DFT results

Formula & Space group & Case & Theory & Remark & Surface energy [J/m2] \\
\hline
Ca2FO6Ta2 (331) surface & Fd-3m, No. 227 & terminated at a different atomic plane & DFT (PBEsol) & perhaps lowered by a distortion & 0.74 \\
Cu3Nb7O19 (copper niobium oxide) & C2, No. 5 & (20-1)-oriented surface & r2SCAN+U & may be polar & 0.91 \\
WO3 (tungsten oxide) & I-42d, No. 122 & (001)-oriented surface & r2SCAN+U & - & 0.70 \\
Cs5KTi2O7 (cesium potassium titanium oxide) & Pc, No. 7 & (101)-oriented surface & DFT (r2SCAN) & - & 0.23 \\
BeCu2GeS4 (111) surface & I-42m, No. 121 & - & DFT (r2SCAN) & may be polar & 0.56 \\
Ag2AlBSe4 (110) surface & I-4, No. 82 & - & DFT (r2SCAN) & - & 0.52 \\
AgCu2TaSe4 & P-42m & (001) surface & DFT (r2SCAN) & may be polar & 0.55 \\
HHfLuO3 (0001) surface & R3m, No. 160 & - & DFT (r2SCAN) & may be polar & 1.27 \\
Ba2LaGaSe5 (barium lanthanum gallium selenide) & Ima2, No. 46 & (110)-oriented surface & DFT (r2SCAN) & - & 0.53 \\
MgTiB4 & P6/mmm & (0001) surface & DFT (r2SCAN) & - & 1.64 \\
DySc2Ta3N6 & P63/mcm & (21-30) surface & DFT (r2SCAN) & - & 2.47 \\
K2RuSnH6 (potassium ruthenium tin hydride) & Fm-3m, No. 225 & (210)-oriented surface & DFT (r2SCAN) & perhaps lowered by a distortion & 0.20 \\
Pt3Te4 & R3m & (0001) surface & r2SCAN+rVV10 & - & 0.23 \\
As4Ga4Si (2-1-14) surface & P31m, No. 157 & - & DFT (r2SCAN) & - & 0.80 \\
BaIn2Se4 (barium indium selenide) & Fddd, No. 70 & (113)-oriented surface & DFT (r2SCAN) & - & 0.41 \\
Cs2BaIr intermetallic & Cmcm, No. 63 & (023)-oriented surface & r2SCAN+rVV10 & - & 0.21 \\
ClF6Sb (13-1) surface & C2/m, No. 12 & - & r2SCAN+rVV10 & - & 0.14 \\
O6Sb2Tl (110) surface & P42/mnm, No. 136 & - & DFT (r2SCAN) & - & 0.53 \\
Ba3Sr2Ge2N6 & C2/m & (111) surface & DFT (r2SCAN) & perhaps lowered by a distortion & 0.48 \\
Ge2HfN4 (001) surface & P4122, No. 91 & - & DFT (r2SCAN) & - & 1.51 \\
Li2ScZr4Se8 (lithium scandium zirconium selenide) & C2/m, No. 12 & (100)-oriented surface & DFT (r2SCAN) & - & 0.47 \\
Ag2PS3 (10-2) surface & P21/c, No. 14 & - & DFT (r2SCAN) & - & 0.28 \\
V2H & C2/m & (001) surface & DFT (r2SCAN) & - & 1.97 \\
GeHgRb2Te6Zn2 (001) surface & C2/c, No. 15 & - & r2SCAN+rVV10 & - & 0.23 \\